Crystal & System & Theory & Remark & Energy of the transition state less that on the clean surface, both relative to the gas [eV] \\
\hline
reaction Ru(dmbd)(CO)3* → Ru(CO)3* + dmbd* on Ru(10-15) precovered with 1.2 dmbd per nm² & 1.69 nm² cell, dmbd: 2,3-dimethylbutadiene & RPBE//rev-vdW-DF2 & the clean surface was searched harder than the layer & 0.91 \\